When Ag1 Ba6 Mg5 (#65) is calculated with GGA-PBEsol, the density of states within about 0.4 eV of the Fermi level is 0.962 states/eV per atom, the shear modulus (Hill average) is 9.73 GPa, the Young's modulus (Hill average) is 24.92 GPa, the Poisson's ratio (Hill average) is 0.281, the longitudinal speed of sound in a polycrystal is 2.880 km/s and the transverse speed of sound in a polycrystal is 1.589 km/s.
When a Pb dopant on a Cu site in CuO (cupric oxide) (#131) (x_Pb = 5%) is calculated with r²SCAN, the density of states within about 0.4 eV of the Fermi level is 0.519 states/eV per atom.
We ran GGA-PBEsol on Ca1 Cu1 Mg1 (#14) and found that its density of states within about 0.4 eV of the Fermi level is 0.566 states/eV per atom, its shear modulus (Hill average) is 18.61 GPa, its Young's modulus (Hill average) is 48.73 GPa, its Poisson's ratio (Hill average) is 0.309, its longitudinal speed of sound in a polycrystal is 4.620 km/s and its transverse speed of sound in a polycrystal is 2.427 km/s.
We ran r²SCAN on a neutral vacancy on the Pt sublattice in Pt1 Sr1 Zn1 (#129) (24-atom simulation cell) and found that its density of states within about 0.4 eV of the Fermi level is 0.419 states/eV per atom.
We ran GGA-PBEsol on Hf1 In1 N1 Ti1 (#164) and found that its density of states within about 0.4 eV of the Fermi level is 0.422 states/eV per atom.
When Si2GeC2 (Cm) is calculated with AM05, the density of states within about 0.4 eV of the Fermi level is 0.088 states/eV per atom.
When In1 La1 Y2 (#119) is calculated with LDA, the density of states within about 0.4 eV of the Fermi level is 1.194 states/eV per atom.
When a neutral vacancy on the Ti sublattice (site 3 of 3) in C6 Ti5 Zr1 (#164) (48-atom simulation cell) is calculated with HSE (remark: doubtful: the cell's symmetry or starting geometry may have kept it from a lower structure), the density of states within about 0.4 eV of the Fermi level is 0.184 states/eV per atom.
When a neutral Ca antisite on the Ba site in Au2 Ba1 Ca1 (#225) (32-atom simulation cell) is calculated with r²SCAN, the density of states within about 0.4 eV of the Fermi level is 0.637 states/eV per atom.
When a Mg dopant on a Co site (site 1 of 2) in Ca3 Co2 O6 (#167) (1 out of 8) is calculated with GGA-PBEsol, the density of states within about 0.4 eV of the Fermi level is 0.440 states/eV per atom, the spin polarisation near the Fermi level is -60.59 %, the net spin moment of the cell is 12.99 μB and the largest spin moment on one atom is 2.750 μB.
We ran r²SCAN on a Fe dopant on a Rh site (14-fold site) in Pt3 Rh1 Sc3 (#148) (1 out of 4) and found that its density of states within about 0.4 eV of the Fermi level is 0.546 states/eV per atom, its spin polarisation near the Fermi level is -4.55 %, its net spin moment of the cell is 3.616 μB and its largest spin moment on one atom is 3.430 μB.
When neutral F in an interstitial position in Cu2 Lu1 O4 (#88) (28-atom simulation cell) is calculated with HSE, the density of states within about 0.4 eV of the Fermi level is 0.084 states/eV per atom, the spin polarisation near the Fermi level is 100 %, the net spin moment of the cell is 3 μB and the largest spin moment on one atom is 0.588 μB.
When Hf1 N5 Nb1 Zr3 (#160) is calculated with HSE, the density of states within about 0.4 eV of the Fermi level is 0.281 states/eV per atom.
When a Pt dopant on a Fe site in Co4 Fe1 Zr1 (#216) (1 out of 4) is calculated with HISS, the density of states within about 0.4 eV of the Fermi level is 0.323 states/eV per atom, the spin polarisation near the Fermi level is -10.72 %, the net spin moment of the cell is 37.83 μB and the largest spin moment on one atom is 3.428 μB.
When a Nb dopant on a W site in Mo3 N5 Ta1 W1 (#156) (1 out of 4) is calculated with GGA-PBEsol, the density of states within about 0.4 eV of the Fermi level is 0.474 states/eV per atom.
We ran GGA-PBEsol on an Ag dopant on a Pd site (site 1 of 3) in As3 La2 P1 Pd4 (#115) (1 out of 16) and found that its density of states within about 0.4 eV of the Fermi level is 0.359 states/eV per atom.
When a neutral Si-on-Ga antisite in PtGaSi (P4/nmm) (24-atom cell) is calculated with r²SCAN+rVV10+SOC, the density of states within about 0.4 eV of the Fermi level is 0.269 states/eV per atom.
When a neutral Nb antisite on the Pd site in Nb1 Pd1 Pt1 Rh1 (#119) (32-atom simulation cell) is calculated with r²SCAN, the density of states within about 0.4 eV of the Fermi level is 0.580 states/eV per atom.
When Al8 Co3 Cu4 Rh1 (#44) is calculated with r²SCAN, the density of states within about 0.4 eV of the Fermi level is 0.142 states/eV per atom and the energy of mixing from RhCuAl2 and CoCuAl2 in the Cmme structure is 4.889 meV/atom.
When Co1 Cu10 Ni3 (#5) is calculated with HSE, the density of states within about 0.4 eV of the Fermi level is 0.303 states/eV per atom, the spin polarisation near the Fermi level is -5.46 % and the largest spin moment on one atom is 1.980 μB.
When Al2 Hf1 Sc9 (#123) is calculated with r²SCAN, the density of states within about 0.4 eV of the Fermi level is 1.233 states/eV per atom.
When a Mn dopant on a Ni site in In1 Ni3 (#221) (x_Mn = 8.33%) is calculated with r²SCAN, the density of states within about 0.4 eV of the Fermi level is 0.691 states/eV per atom, the spin polarisation near the Fermi level is -39.83 %, the net spin moment of the cell is 6.749 μB and the largest spin moment on one atom is 3.811 μB.
When NiAs-type NbS (P63/mmc) is calculated with GGA-PBEsol, the density of states within about 0.4 eV of the Fermi level is 0.608 states/eV per atom.
When a Hg dopant on an In site in In1 Mg5 Pd1 (#123) (1 out of 4) is calculated with HISS, the density of states within about 0.4 eV of the Fermi level is 0.305 states/eV per atom.